First-principles data

| formula | space group | system | method | remark | result |
|---|---|---|---|---|---|
| LiNbO3-type MgTiO3 | R3c | As substituting for Ti, 1 in 8 | DFT-r2SCAN | - | lattice constant a 5.069 Å; lattice constant c 13.80 Å; mean distance from the doped site to its 3 nearest neighbours 1.794 Å; change in volume per atom 0.597 % |
| Zr6AlCrO2 | Amm2 | - | DFT-PBEsol | - | density of states within about 0.4 eV of the Fermi level 0.739 states/eV per atom; shear modulus (Hill average) 83.79 GPa; Young's modulus (Hill average) 211.9 GPa; highest zone-centre vibration of the computed cell 417.1 cm⁻¹; energy of mixing from Zr3AlO and Zr3CrO in the Cmcm structure 5.268 meV/atom; Poisson's ratio (Hill average) 0.265 |
| SrY4Rh5 | P4/mmm | (110) surface, 9.6 Å film | r²SCAN+SOC | doubtful: it includes the strain energy of another functional's geometry | surface energy 1.26 J/m2 |
| Cs2KI3 | P-3m1 | (10-10) surface, 13.6 Å film | r²SCAN+D3(BJ)+SOC | - | electron affinity 1.90 eV |
| ReI3 | P21/m | point defect Mo_Re (7-fold site), 1 in 6 | DFT-HSE06 | - | computed gap between filled and empty levels 0.794 eV; net spin moment of the cell 1 μB; largest spin moment on one atom 0.710 μB |
| rock salt CrN | - | (001) surface, 6.1 Å film | DFT-r2SCAN | not the ground state | surface energy 1.62 J/m2 |
| CoCl3 | R-3 | - | DFT (LDA) | doubtful: it includes the strain energy of another functional's geometry | energy of formation -0.88 eV/atom |
| SrAgVTe3 | P21/m | (100) surface, 7.6 Å film | DFT-HSE06 | doubtful: it includes the strain energy of another functional's geometry | surface energy 0.41 J/m2 |